Calculated properties

delafossite CuNbN2 | r2SCAN meta-GGA | compression modulus 211 GPa
wolframite-type gallium niobate | r2SCAN meta-GGA | net magnetic moment μ 0.00 μB/atom
EuYAl2O6 (Pmc2_1, No. 26) | r2SCAN meta-GGA | G 125 GPa | E-modulus 311 GPa
RbK2NpO4 (P4/mmm, No. 123) | r2SCAN meta-GGA | formation enthalpy -2.36 eV atom⁻¹